Si(110) (rest of the surface covered with H), reaction Si2Cl6(g) → Si2Cl5* + Cl* (dissociative adsorption) at two bonded surface atoms (bare Si and bare Si), 1.25 nm² supercell | transition-state theory on HSE06-D3(BJ)//r²SCAN+rVV10 (remark: r2SCAN+rVV10 missed its lab check on barriers) | log10 k for the surface reaction of the adsorbed reactant (k in s⁻¹, 800 °C) 10.6 | log10 k for the surface reaction of the adsorbed reactant (k in s⁻¹, 1000 °C) 10.8
otherwise clean Si0.5Ge0.5(001)-2×1, strained to the lattice of Si (−2.0%), reaction BH* → B* + H* (decomposition of an adsorbed fragment; the group's H moves to a surface Ge atom that is bonded to its site) bridging neighbouring atoms of two dimers in one row (Si and Si), 2.36 nm² cell | transition-state theory on RPBE//r²SCAN+rVV10 (remark: r2SCAN+rVV10 missed its lab check on barriers; one random arrangement of the alloy; the reference surface relaxed to a lower form; the surface rearranged as it relaxed) | log₁₀ of the first-order rate constant for barrier crossing at 400 °C, in s⁻¹ -0.6 | log₁₀ of the first-order rate constant for barrier crossing at 600 °C, in s⁻¹ 2.7 | log₁₀ of the first-order rate constant for barrier crossing at 800 °C, in s⁻¹ 4.7 | log₁₀ of the first-order rate constant for barrier crossing at 1000 °C, in s⁻¹ 6.1
a-SiO₂ with 4.1 OH/nm², reaction O-H* + O-Ru(C5H5)* → (O)2Ru* + CpH (later ligand exchange; following O-H* + RuCp2 → O-Ru(C5H5)* + CpH; the grafted Ru is bonded to one O and one OH of the surface), 1.45 nm² surface cell | transition-state theory on HSE06-D3(BJ)//r²SCAN+rVV10 (remark: r2SCAN+rVV10 missed its lab check on barriers; a spin crossing wasn't calculated; may be largely strain; one patch of a glass that a learned potential made; the products lie above the transition state) | log₁₀ of the first-order rate constant for barrier crossing at 100 °C, in s⁻¹ -3.0 | log₁₀ of the first-order rate constant for barrier crossing at 200 °C, in s⁻¹ 0.3 | log₁₀ of the first-order rate constant for barrier crossing at 300 °C, in s⁻¹ 2.5 | log₁₀ of the first-order rate constant for barrier crossing at 400 °C, in s⁻¹ 4.1